First-principles data

| compound | space group | theory | result |
|---|---|---|---|
| orthorhombic WRh3Ir2 | Pmmn | r2SCAN | avg. Im ε_inter for λ from 800 to 2500 nm 85 |
| rhombohedral HgGa2I2 | R-3m | r²SCAN + spin-orbit coupling | spin-orbit-induced spin splitting in the valence band 0.00 meV; k-linear spin-splitting coefficient of the valence band 0.00 eV Å; conduction-band spin splitting Δ_c 0.00 meV; linear spin-splitting coefficient of the conduction band 0.00 eV Å |